Calculated properties

1. monoclinic MgTaVO6 in Cm, No. 8: DFT-PBEsol (remark: doubtful: the cell and its end members may not have kept one structure) energy of mixing from MgV2O6 and MgTa2O6 in the C2/m structure 14.09 meV/atom